## trigonal Cs2LiRuI6 [P-3m1, trigonal]
r2SCAN+rVV10 results
energy offset ΔE to the next same-spin valence band: 0.00 eV